| formula | space group | case | method | work function [eV] |
|---|---|---|---|---|
| Nb₄SiBi₂ | - | slab cut parallel to the (100) plane, about 10 Å thick (on the ordered crystal's own axes), with Ta for the outermost Nb | SOGGA | 4.34 |
| CaRhNiSi₂ (100) surface | I-4m2, no. 119 | 4.0 Å film | hybrid DFT (HSE06) | 4.05 |
| Mo₂Sb₃ (100) surface | C2/m, no. 12 | 5.9 Å film | hybrid DFT (HSE06) | 5.08 |
| Fe₃Pt₄Ni₂ (100) surface | C2/m, no. 12 | 3.9 Å film | DFT (PBEsol) | 4.68 |